Calculated properties

rev-vdW-DF2 predicts that the band of the antisymmetric C-H stretch of CH2 bonded to C and N (one mode per cell) at the reacting site after the step O-H* + SiMe3(NEt2) → O-SiMe2(NEt2)* + CH4 on α-cristobalite SiO$_2$(101) with a single-silanol density of 4.9 nm⁻² (1.6 nm² cell) (remark: the product may have lower forms) has a mean length of the bonds involved in the stretch of 1.103 angstrom.